DFT results

formula & space group & system & method & remark & result \\
\hline
niobium mononitride & P-6m2, hexagonal & Fe in solid solution, rich limits from the elemental reference phases or the onset of spontaneous vacancy formation, neglecting secondary compound phases & PBEsol on r2SCAN geometries & the same calculation in r2SCAN missed its lab check & equilibrium activation energy of diffusion by Nb vacancies, from its most stable site (Nb-rich) 6.10 eV; equilibrium activation energy of diffusion by N vacancies, from its most stable site (Nb-rich) 5.99 eV; equilibrium activation energy of diffusion by Nb vacancies, from its most stable site (N-rich) 3.44 eV; equilibrium activation energy of diffusion by N vacancies, from its most stable site (N-rich) 13.97 eV \\
niobium disilicide & P6$_{2}$22, hexagonal & Cu in solid solution, rich limits from the elemental reference phases or the onset of spontaneous vacancy formation, neglecting secondary compound phases & RPBE on r2SCAN geometries & the same calculation in r2SCAN missed its lab check; this route is in doubt & equilibrium activation energy of diffusion by Nb vacancies, from its most stable site (Nb-rich) 10.67 eV; equilibrium activation energy of diffusion by Nb vacancies, from its most stable site (Si-rich) 6.72 eV \\